Calculated properties

Formula  Case  Theory  Remark  Segregation energy from a substitutional site in bulk NiSi2 (negative if bound) (most stable site) [eV]
Al_Ni at the Σ3 (111)[1$\bar{1}$0] STGB in fluorite-structured NiSi$_{2}$  one solute atom per 0.88 nm²  DFT (r2SCAN)  not checked against measurements; the solute relaxes over 1 Å off that site  -1.47